First-principles data

| Compound | Case | Functional | Result |
|---|---|---|---|
| gaseous 4-ClC6H4NH2 | name: 4-chloroaniline | ωB97M-V//ωB97X-D3(BJ) | C 2p contribution to the orbital from which the electron is removed in vertical ionisation 63 %; N 2p contribution to the orbital from which the electron is removed in vertical ionisation 24 %; Cl 3p contribution to the orbital from which the electron is removed in vertical ionisation 10 %; RMS radius of the vertically ionized orbital 2.3 Å |
| gaseous Ge(CH2Ph)Cl3 | name: (benzyl)trichlorogermane | ωB97M-V//ωB97X-D3(BJ) | C 2p contribution to the orbital from which the electron is removed in vertical ionisation 90 %; RMS radius of the vertically ionized orbital 2.2 Å |
| gaseous BMe2(OEt) | name: ethoxydimethylborane | ωB97M-V//ωB97X-D3(BJ) | C 2p contribution to the orbital from which the electron is removed in vertical ionisation 49 %; O 2p contribution to the orbital from which the electron is removed in vertical ionisation 27 %; B 2p contribution to the orbital from which the electron is removed in vertical ionisation 9 %; H 1s contribution to the orbital from which the electron is removed in vertical ionisation 8 %; RMS radius of the vertically ionized orbital 1.8 Å |
| gaseous TiCpF3 | name: (cyclopentadienyl)trifluorotitanium | ωB97M-V//ωB97X-D3(BJ) | C 2p contribution to the orbital from which the electron is removed in vertical ionisation 80 %; Ti 3d contribution to the orbital from which the electron is removed in vertical ionisation 10 %; F 2p contribution to the orbital from which the electron is removed in vertical ionisation 7 %; RMS radius of the vertically ionized orbital 1.8 Å |